| compound | space group | theory | interband imaginary permittivity ε″ at 3 eV | interband imaginary permittivity ε″ at 5 eV |
|---|---|---|---|---|
| Cr₄LaN₄ | I4/m, no. 87 | r²SCAN | 10 | 8.8 |